Simulation summary

## gas-phase ion-pair formation e⁻ + SiHMe2Cl → SiHMeCl⁺ + CH3⁻ + e⁻
B2GP-PLYP-D3(BJ)//ωB97X-D3(BJ) results
remark: not checked against measurements
thermodynamic energy threshold E_thr at 0 K: 11.09 eV